Computed values

Calculations on C22H32N4O4 (space group P-1, no. 2) with r²SCAN+rVV10 yield a mean net atomic charge of C from Bader analysis of 0.24 e, a mean net atomic charge of H from Bader analysis of 0.15 e, a mean net atomic charge of O from Bader analysis of -1.26 e and a mean net atomic charge of N from Bader analysis of -1.25 e.
Calculations on Rh6Ge2Si (space group P-62m, no. 189) with r2SCAN yield a mean net atomic charge of Rh from Bader analysis of -0.31 e, a mean net atomic charge of Ge from Bader analysis of 0.44 e and a mean net atomic charge of Si from Bader analysis of 0.97 e.
Calculations on titanium platinum oxide (Ti4Pt2O) (space group Fd-3m, no. 227) with r2SCAN yield a mean net atomic charge of Ti from Bader analysis of 1.45 e, a mean net atomic charge of Pt from Bader analysis of -2.18 e and a mean net atomic charge of O from Bader analysis of -1.45 e.
Calculations on ordered Cs0.5Rb0.5CaAs (space group P4mm, no. 99) with r²SCAN+rVV10 yield a mean net atomic charge of Cs from Bader analysis of 0.66 e, a mean net atomic charge of Rb from Bader analysis of 0.74 e, a mean net atomic charge of Ca from Bader analysis of 1.37 e and a mean net atomic charge of As from Bader analysis of -2.07 e.
With r2SCAN, we obtain for lanthanum zinc silicide (LaZn2Si2) (space group P4/mmm, no. 123) a mean net atomic charge of La from Bader analysis of 1.42 e, a mean net atomic charge of Zn from Bader analysis of 0.04 e and a mean net atomic charge of Si from Bader analysis of -0.75 e.
With r2SCAN, we obtain for Ba3In11 intermetallic (space group Immm, no. 71) a mean net atomic charge of Ba from Bader analysis of 1.20 e and a mean net atomic charge of In from Bader analysis of -0.33 e.
With r2SCAN, we obtain for calcium yttrium osmium oxide (Ca2YOsO6) (space group P2_1/c, no. 14) a mean net atomic charge of Ca from Bader analysis of 1.60 e, a mean net atomic charge of Y from Bader analysis of 2.20 e, a mean net atomic charge of Os from Bader analysis of 2.35 e and a mean net atomic charge of O from Bader analysis of -1.29 e.
Calculations on C3H10Cl2N2 (space group P2_1/c, no. 14) with r²SCAN+rVV10 yield a mean net atomic charge of C from Bader analysis of 0.26 e, a mean net atomic charge of H from Bader analysis of 0.18 e, a mean net atomic charge of N from Bader analysis of -0.75 e and a mean net atomic charge of Cl from Bader analysis of -0.51 e.
With r2SCAN, we obtain for francium lithium fluoride (Fr3Li2F5) (space group Fmm2, no. 42) a mean net atomic charge of Fr from Bader analysis of 0.91 e, a mean net atomic charge of Li from Bader analysis of 0.91 e and a mean net atomic charge of F from Bader analysis of -0.91 e.
Calculations on TlTiO(PO4) (space group Pnna) with r2SCAN yield a mean net atomic charge of Tl from Bader analysis of 0.85 e, a mean net atomic charge of Ti from Bader analysis of 2.40 e, a mean net atomic charge of P from Bader analysis of 3.88 e and a mean net atomic charge of O from Bader analysis of -1.43 e.
Calculations on Ni5SiB (space group P4/mmm, no. 123) with r2SCAN yield a mean net atomic charge of Ni from Bader analysis of -0.04 e, a mean net atomic charge of Si from Bader analysis of 0.50 e and a mean net atomic charge of B from Bader analysis of -0.28 e.
With r2SCAN, we obtain for MgRh2Ir (space group Cmmm) a mean net atomic charge of Mg from Bader analysis of 1.61 e, a mean net atomic charge of Rh from Bader analysis of -0.55 e and a mean net atomic charge of Ir from Bader analysis of -0.50 e.